DFT results

We ran HSE06 on Au4In3Sn3 (P3m1, No. 156) (remark: doubtful) and found that its density of states within about 0.2 eV of the Fermi level is 0.254 states/eV per atom.

When C3H8ClNO4 (P21/c, No. 14) (1 GPa) is calculated with rVV10, the mean electron mass is 1.48 m_e.

We ran HSE06 on Mn3FeGe2F12 (C2, No. 5) (lattice parameters set to Mn3FeSn2F12 values) and found that its net moment is 1.06 μB/atom.

When Y5Ti3N8 (I4/mmm, No. 139) (C2/m-ordered, unlike-pair fraction 58%) is calculated with LDA (remark: doubtful: it includes the strain energy of another functional's geometry), the energy of formation is -1.92 eV/atom.